First-principles data

HISS run on KInSbH(112̄0) slab in R3m, 11.3 Å film finished: calculated minimum direct energy gap = 2.019 eV